First-principles data

With DD-r2SCAN, we obtain for Li on Hf's site in monoclinic HfO2 [P21/c] (in its lowest form at each charge) (remark: not checked against measurements) a lowest diagonal component of the elastic dipole tensor in its principal axes, for charge state -1 and a Fermi level at the valence band edge (positive if it swells the crystal) of -6.7 eV, an intermediate principal component of the defect elastic dipole in charge state -1, Fermi energy at the valence-band maximum, positive for a defect that expands the host of 1.4 eV and a highest principal component of the elastic dipole tensor, P_max (charge state -1, Fermi level at the valence band maximum, positive for expansion of the host) of 10.6 eV.